Calculated properties

* Co2Ni3Al3 (Amm2): SOGGA11 (remark: doubtful: it includes the strain energy of another functional's geometry) energy of mixing from Co5Al3 and Ni5Al3 in the Cmmm structure 24.35 meV/atom
* CoNi₄Al₃ (Cmmm): LDA (remark: doubtful: it includes the strain energy of another functional's geometry) energy of mixing from Co5Al3 and Ni5Al3 in the Cmmm structure 18.26 meV/atom
* Co₄NiAl₃ (Cmmm): LDA (remark: doubtful: it includes the strain energy of another functional's geometry) energy of mixing from Co5Al3 and Ni5Al3 in the Cmmm structure 3.982 meV/atom